Crystal, Symmetry, Method, Volume [Å³/atom]
Hf4C3N, Pm-3m, r²SCAN, 12.3
LaBaO, P4/nmm, r2SCAN+rVV10, 38.4